{"formula": "amorphous InGaZnO_x (In/Ga/Zn molar ratio 2/3/1)", "case": "O atom (bonded to 1 In, 1 Ga and 1 Zn at 1.83 to 2.09 Å), quenched structure 6, no defects", "xc": "r2SCAN", "remark": "such values missed their lab check; a learned potential made the glass", "¹⁷O C_Q [MHz]": 4.48, "EFG asymmetry parameter η": 0.66}
{"formula": "InGaZnO4", "sg": "P2/m", "case": "Rh on Ga's site, Ga and Zn ordered in rows, charge 0, spin 1, about Cs symmetry, nucleus: Rh with 5 O at 2.01 to 2.05 Å, part of the defect and with the most spin", "xc": "PBEsol on HSE06 geometries", "remark": "transition-metal guests' couplings missed their lab check; the orbital term is left out, and may be large", "¹⁰³Rh isotropic hyperfine parameter a [MHz]": 31.5, "anisotropic ¹⁰³Rh hyperfine constant b (A∥ = a + 2b) [MHz]": 22.3}
{"formula": "amorphous SiO2 with 4.1 OH per nm²", "case": "surface O atom (bonded to Si; accepting an H bond from O; 0.7 Å below the adsorbate-free surface's top heavy atom) beside intact adsorbed OH, coverage 0.69 per nm²", "xc": "r²SCAN+rVV10", "remark": "one small patch, and a learned potential made the glass; the surface is metastable, as it has a lower form; a bond of the surface opens", "oxygen–silicon bond length [Å]": 1.65, "acceptor···H separation in the H bond accepted from O–H [Å]": 1.80}
{"formula": "polar orthorhombic (Pca21) ZrO2 with Nb on 6.25% of the cation sites and N on 3.12% of the anion sites", "case": "stress-free, one quasi-random Zr30Nb2O62N2 cell, uniform polarization reversal with oxygen crossing the cation planes, through Pbcm", "xc": "r2SCAN", "remark": "the same calculation in r2SCAN+rVV10 missed its lab check; real films switch at far lower fields", "intrinsic coercive field for forward switching, from the steepest slope of the energy path [MV/cm]": 14.3, "theoretical intrinsic coercivity from the steepest slope of the polarization-reversal path, backward [MV/cm]": 13.7}
{"formula": "Si–Ge bond oxidation by aqueous H₂O₂/HF in the SiH(GeH₃)₂-GeH₃ cluster model of SiGe", "case": "nonconcerted oxidation, 3 additional explicit H₂O, 1 M preformed etchant complex", "xc": "ωB97M-V/C-PCM//B3LYP-D4", "remark": "this method missed its lab check", "G(reactant complex) − G(separated reactants) at 25 °C [kJ mol⁻¹]": 42.9, "ΔG_TS1 vs. isolated reactants (Si–O bond making plus 2 H transfers, T = 25 °C) [kJ mol⁻¹]": 144.7, "G(adduct intermediate) − G(separated reactants) at 25 °C [kJ mol⁻¹]": 145.1, "relative Gibbs energy of transition state 2 (separated reactants = 0), Ge–O formation with Si–Ge and O–O cleavage and 2 H transfers, 25 °C [kJ mol⁻¹]": 149.9, "free energy of the product complex with respect to the isolated reactants at 25 °C [kJ mol⁻¹]": -378.9}
{"formula": "orthorhombic (Pca2_1) Hf₀.₅Zr₀.₅O₂(111) ferroelectric capacitor with Ru(0001) electrodes at zero bias", "case": "6 cation planes thick, ordered alloy, hcp Ru strained to fit the film, abrupt single-domain model, polarization counted from cubic fluorite, with Hf in place of all the outermost cations at its top interface, polarized toward the top interface", "xc": "r²SCAN+rVV10", "remark": "the same calculation in HSE06 missed its lab check", "Schottky barrier for electrons ΦBn (P away from the contact) [eV]": 1.81, "conduction-band offset from the electrode Fermi level (P toward the interface) [eV]": 1.92, "Φp (P pointing away from the interface) [eV]": 2.77, "Φp (P pointing toward the interface) [eV]": 2.65}
{"formula": "adsorbate-free AlN(101̄0)", "case": "ordered monolayer of the carboxylic acid C7H6O2 (R-COOH → RCOO* + H*, R = phenyl, H* on a surface anion), 2.59 molecules/nm², 2 per cell", "xc": "rev-vdW-DF2", "remark": "this kind of calculation missed its lab check; such tilts were far too large", "average cant angle of the tails, measured from the surface normal [deg]": 45}
{"formula": "GaAs (F-43m) with 6.25% of the Ga atoms replaced by Y (1.4×10²¹ cm⁻³)", "case": "periodic charge-neutral doping, pristine r2SCAN lattice constants", "xc": "r2SCAN", "average linear lattice strain if the cell were allowed to relax [%]": 0.999, "relative change in lattice parameter per unit dopant concentration [Å3]": 7.28}